crystal & functional & remark & result \\
\hline
reaction NiCp(NO)* → Ni(cyclo[CCHCHCHCH])(NO)* + H* on Al/Ni-terminated NiAl(110) & harmonic transition-state theory on optB88-vdW//rev-vdW-DF2 & the same calculation in rev-vdW-DF2 missed its lab check on barriers & decadic logarithm of the forward rate coefficient in s⁻¹ at 200 °C -3.3; decadic logarithm of the forward rate coefficient in s⁻¹ at 300 °C -0.5; decadic logarithm of the forward rate coefficient in s⁻¹ at 400 °C 1.4; common logarithm of the rate constant of the back reaction in s⁻¹ per site, at 300 °C and unit coverages 5.1; common logarithm of the reaction probability per molecule striking the surface from the gas at 300 °C 0.0 \\
cyclo[CCHCHCHCH]_ads → cyclo[CCCHCHCH]_ads + H_ads at the ruthenium (10-11) surface & harmonic transition-state theory on r2SCAN+rVV10//rev-vdW-DF2 & the same calculation in rev-vdW-DF2 missed its lab check on barriers & decadic logarithm of the forward rate coefficient in s⁻¹ at 200 °C 7.9; decadic logarithm of the forward rate coefficient in s⁻¹ at 300 °C 8.9; decadic logarithm of the forward rate coefficient in s⁻¹ at 400 °C 9.6; common logarithm of the rate constant of the back reaction in s⁻¹ per site, at 300 °C and unit coverages 6.7 \\
Al(C₂H₅)Cl* dissociation into AlCl* and C₂H₅* on the Al/Sc-terminated Al₃Sc(111) surface & harmonic transition-state theory on r2SCAN+rVV10//rev-vdW-DF2 & the same calculation in rev-vdW-DF2 missed its lab check on barriers & decadic logarithm of the forward rate coefficient in s⁻¹ at 200 °C 0.8; decadic logarithm of the forward rate coefficient in s⁻¹ at 300 °C 2.8; decadic logarithm of the forward rate coefficient in s⁻¹ at 400 °C 4.1; common logarithm of the rate constant of the back reaction in s⁻¹ per site, at 300 °C and unit coverages 5.0 \\
elementary step Ir(CH₂CHCH₂)* + * → Ir(CH₂CCH₂)* + H* on Ir(111) & harmonic transition-state theory on RPBE//rev-vdW-DF2 & - & decadic logarithm of the forward rate coefficient in s⁻¹ at 200 °C -1.7; decadic logarithm of the forward rate coefficient in s⁻¹ at 300 °C 0.7; decadic logarithm of the forward rate coefficient in s⁻¹ at 400 °C 2.4; common logarithm of the rate constant of the back reaction in s⁻¹ per site, at 300 °C and unit coverages 7.5 \\